Q: What does DFT (LDA) give for an Ag atom occupying a Ti lattice site (Ag<sub>Ti</sub>) in cubic Al<sub>3</sub>Ti (1 in 8)?
A: The DOS near E<sub>F</sub> (about ±0.4 eV) is 0.505 states/eV per atom.

Q: What does vdW-DF3-opt1 give for a neutral Rh vacancy (site 1 of 2) in Rh3Cu (space group I4/mmm) (32-atom cell)?
A: The DOS near E<sub>F</sub> (about ±0.4 eV) is 1.327 states/eV per atom.

Q: What does r2SCAN+rVV10 give for a neutral Ta vacancy defect (Vac<sub>Ta</sub>) in MoNbTa<sub>2</sub>Se<sub>8</sub> (space group Imm2) (24-atom cell)?
A: The DOS near E<sub>F</sub> (about ±0.4 eV) is 0.463 states/eV per atom.

Task: estimate the r2SCAN+SOC result for a neutral Se vacancy defect (Vac<sub>Se</sub>) in Sc<sub>3</sub>SeS<sub>2</sub> (space group Immm) (30-atom cell).
Answer: DOS near E<sub>F</sub> (about ±0.4 eV) 0.565 states/eV per atom